Simulation summary

According to r2SCAN, the (103) surface of Ni2 P2 Sr1 (I4/mmm) (Ni-terminated, with P beneath) has an E_vac − EF of 3.79 eV. According to r2SCAN, the (11-20) surface of Au6 In4 Sr1 (P-6) (terminated by half a layer of In, with In and Au beneath) has an E_vac − EF of 4.24 eV. At the r2SCAN level, the (001) surface of La5Cu4AuAl15 (I4mm) (ending in La over Al, 2 Al, Cu, La, Al, 2 Al and Au) shows an E_vac − EF of 2.61 eV. According to r2SCAN, the (100) surface of Ge1 Mn2 V1 (Fm-3m) (VGe-terminated, with 2 Mn beneath) has an E_vac − EF of 3.85 eV. At the r2SCAN level, the (001) surface of LaOs2Si2 (I4/mmm) (ending in Si over 2 Os) shows an E_vac − EF of 4.88 eV. According to r2SCAN, the (100) surface of Al1 Co3 Ga2 (P4/mmm) (terminated by 3 Co, with Ga2Al beneath) has an E_vac − EF of 4.40 eV. According to r2SCAN, the (100) surface of A15 V3Ir (Pm-3n) (V-terminated, with V2Ir beneath) has an E_vac − EF of 4.06 eV. At the r2SCAN level, the (100) surface of Ni1 S4 V2 (C2/m) (terminated by half a layer of Ni, with S beneath) shows an E_vac − EF of 4.96 eV. According to r2SCAN, the (101) surface of Al1 Co2 Sb1 Ta2 (I-42d) (Co-terminated, with TaSb, Co and TaAl beneath) has an E_vac − EF of 4.07 eV. According to r2SCAN, the (001) surface of Mn3 Nb2 Ta1 (P4/mmm) (Nb-terminated, with Mn and Ta beneath) has an E_vac − EF of 4.34 eV. At the r2SCAN level, the (101) surface of Ba2PdO2F2 (I4/mmm) (ending in half a plane of PdO over F) shows an E_vac − EF of 4.26 eV. According to r2SCAN, the (11-20) surface of Al3 Ge2 Pt1 Y3 (P-62m) (terminated by 2 Al, with PtGe2 beneath) has an E_vac − EF of 3.97 eV.